First-principles data

crystal, space group, system, theory, work function φ [eV]
(110)-oriented NdP5 surface, P21/m, "top layer half a layer of P, then NdP", r2SCAN, 4.58